Calculated properties

AlNa4NH4 [Cmc2_1] by r2SCAN+rVV10 => calculated bandgap 2.22 eV
Mn17Li13O40 [P-1] by r2SCAN+U (remark: not an altermagnet) => current spin polarization along the optimal direction 0.00 %, maximum altermagnetic spin splitting 0.00 eV, average altermagnetic (AM) splitting of opposite-spin bands 0.000 eV
Sn3PtO5 [P2/m] by r2SCAN+rVV10 => ΔHf -1.65 eV atom⁻¹
W2InYN6 [Pmmm] by DFT-r2SCAN => mean atomic volume 14.8 Å³/atom
YCa2P [P4mm] by DFT-r2SCAN => calculated bandgap 0.00 eV
HgGeMoBr6 [P-1] by r2SCAN+rVV10 => ΔHf -0.63 eV atom⁻¹
MgCs2Te2 [Ibam] by the RPA on formation and cohesion (on r2SCAN's orbitals) => RPA formation energy -1.32 eV atom⁻¹
NbCrO5 [P1] by r2SCAN+U+rVV10 (remark: the magnetic order is undecided) => magnetic moment per atom 0.00 μB/atom
Sr2Th4H13 [Pmm2] by DFT-r2SCAN => mean atomic volume 13.4 Å³/atom
Nb2SrO5 [P2/m] by DFT-r2SCAN => ΔHf -3.00 eV atom⁻¹
Fe6YCa2P6 [I4/mmm] by DFT-r2SCAN => ρ_calc 5.30 g/cm³, atomisation energy per atom 4.56 eV atom⁻¹, D(EF) 0.393 per eV per atom
Co2InAlO6 [P21/c] by r2SCAN+U => ρ_calc 6.29 g/cm³, energy above the convex hull of competing phases 69 meV per atom